Simulation summary

r2SCAN run on Y2Pt5Si2 (P4/mmm, No. 123), neutral Y vacancy (V_Y) (12-fold site), cell size N_atoms = 36 finished: density of states within about 0.4 eV of the Fermi level = 0.401 states/eV per atom
r2SCAN run on CaPdP (Amm2, No. 38) finished: density of states within about 0.4 eV of the Fermi level = 0.414 states/eV per atom
r2SCAN run on WMn4Ru (F-43m, No. 216), Ti substituting for W (Ti_W), substitution level 1/4 (remark: doubtful: the average over energy may be far from the value at the Fermi level itself, and can even change the other way) finished: density of states within about 0.4 eV of the Fermi level = 1.046 states/eV per atom
r2SCAN+SOC run on Ta5W2VC8 (Cm, No. 8) finished: density of states within about 0.4 eV of the Fermi level = 0.333 states/eV per atom
LDA run on Y6BiSe5 (C2/m) finished: density of states within about 0.4 eV of the Fermi level = 0.469 states/eV per atom
WC run on ZrTaAlC (P6_3mc, No. 186), O substituting for C (O_C), 25% O substitution finished: density of states within about 0.4 eV of the Fermi level = 0.329 states/eV per atom
r2SCAN run on Hf6NiGa2 (P-62m, No. 189), Zr substituting for Hf (Zr_Hf) (14-fold site), 16.7% Zr substitution finished: density of states within about 0.4 eV of the Fermi level = 0.898 states/eV per atom
HSE06 run on Nb4GaTe6Se2 (Imm2, No. 44) finished: density of states within about 0.4 eV of the Fermi level = 0.257 states/eV per atom
HSE12s run on PdAu6Sn (P-6m2, No. 187), neutral antisite Pd on the Au sublattice (Pd_Au) (site 2 of 2), cell size N_atoms = 24 finished: density of states within about 0.4 eV of the Fermi level = 0.265 states/eV per atom
rVV10 run on SnZrNb2S8 (P2/m), neutral Nb interstitial, 24-atom cell finished: density of states within about 0.4 eV of the Fermi level = 0.503 states/eV per atom
WC run on Ba4As (I4/m), neutral Ba interstitial, 25-atom cell finished: density of states within about 0.4 eV of the Fermi level = 0.934 states/eV per atom
BEEF-vdW run on Nb14WRh (Cmmm, No. 65), neutral Nb vacancy (V_Nb) (site 2 of 6), cell size N_atoms = 32 finished: density of states within about 0.4 eV of the Fermi level = 1.089 states/eV per atom
BEEF-vdW run on ordered In0.25Ga0.25Al0.5Sb (P-42m, No. 111), neutral Sb vacancy (V_Sb), cell size N_atoms = 32 finished: density of states within about 0.4 eV of the Fermi level = 0.405 states/eV per atom
r2SCAN run on Ca2Pd3NiAs4 (P-4m2), neutral Ni-on-As antisite (site 2 of 3), 30-atom cell finished: density of states within about 0.4 eV of the Fermi level = 0.524 states/eV per atom
r2SCAN run on Y8Bi3SbTe4 (R-3m, No. 166), neutral Te vacancy (V_Te) (site 1 of 2), cell size N_atoms = 32 finished: density of states within about 0.4 eV of the Fermi level = 0.424 states/eV per atom
vdW-DF-cx run on Zr2TiCN2 (P3m1, No. 156) finished: density of states within about 0.4 eV of the Fermi level = 0.331 states/eV per atom
optPBE-vdW run on Y4BiAs2Se (P2/m) finished: density of states within about 0.4 eV of the Fermi level = 0.284 states/eV per atom
r2SCAN run on TaMo2 (P-3m1, No. 164), neutral Ta vacancy (V_Ta), cell size N_atoms = 36 finished: density of states within about 0.4 eV of the Fermi level = 0.605 states/eV per atom
HSE06 run on TiNb2Mo3 (P4/mmm, No. 123), Ta substituting for Nb (Ta_Nb), substitution level 1/8 finished: density of states within about 0.4 eV of the Fermi level = 0.918 states/eV per atom
r2SCAN+D3(BJ)-ATM run on 2H-niobium diselenide, Br substituting for Se (Br_Se), substitution level 1/16 (remark: doubtful: the cells may differ in a second way, such as a distortion that only some of them made, so their differences needn't come from the stated change) finished: density of states within about 0.4 eV of the Fermi level = 0.565 states/eV per atom
r2SCAN run on Ba4CuPt7 (P2/m), far pair finished: density of states within about 0.4 eV of the Fermi level = 0.417 states/eV per atom, interaction energy of the pair (negative for attraction) = -0.032 eV
rVV10 run on NbWSe2Te2 (Cm, No. 8) finished: density of states within about 0.4 eV of the Fermi level = 0.647 states/eV per atom, shear modulus (Hill average) = 23.43 GPa, Young's modulus (Hill average) = 59.46 GPa, Poisson's ratio (Hill average) = 0.269
HSE12 run on La3TiBi5 (P6_3/mcm, No. 193), Sc substituting for La (Sc_La), substitution level 1/12 (remark: doubtful) finished: density of states within about 0.4 eV of the Fermi level = 0.233 states/eV per atom
optB86b-vdW run on Au4Cu3In (C2/m, No. 12), neutral antisite Au on the In sublattice (Au_In), cell size N_atoms = 32 (remark: doubtful) finished: density of states within about 0.4 eV of the Fermi level = 0.323 states/eV per atom
PBEsol run on Au2AgTe4 (C2/c, No. 15), neutral antisite Au on the Ag sublattice (Au_Ag), cell size N_atoms = 28 finished: density of states within about 0.4 eV of the Fermi level = 0.389 states/eV per atom
r2SCAN run on YUO4 (I4_1/amd, No. 141) (remark: doubtful) finished: density of states within about 0.4 eV of the Fermi level = 0.436 states/eV per atom, spin polarisation near the Fermi level = 95.29 %
PBEsol run on MgAgSn (I4/mmm, No. 139), Au substituting for Ag (Au_Ag), substitution level 1/10 finished: density of states within about 0.4 eV of the Fermi level = 0.365 states/eV per atom
AM05 run on Fe4Pt3Ni7 (P4/mmm, No. 123), Li substituting for Ni (Li_Ni) (site 4 of 4), 14.3% Li substitution finished: density of states within about 0.4 eV of the Fermi level = 1.169 states/eV per atom, spin polarisation near the Fermi level = -44.09 %, net spin moment of the cell = 15.12 μB, largest spin moment on one atom = 2.682 μB
r2SCAN run on β-copper(II) selenide, I substituting for Se (I_Se) (4-fold site), substitution level 1/18 finished: density of states within about 0.4 eV of the Fermi level = 0.374 states/eV per atom
rev-vdW-DF2 run on W8Mo (I4/mmm, No. 139), neutral antisite Mo on the W sublattice (Mo_W) (next to 2 Mo and 6 W), cell size N_atoms = 27 finished: density of states within about 0.4 eV of the Fermi level = 0.530 states/eV per atom
r2SCAN+SOC run on ScHfN (P3m1, No. 156) finished: density of states within about 0.4 eV of the Fermi level = 0.661 states/eV per atom
PBEsol run on TaMo15 (Pm-3m), neutral Mo vacancy (site 2 of 4), 32-atom cell finished: density of states within about 0.4 eV of the Fermi level = 0.616 states/eV per atom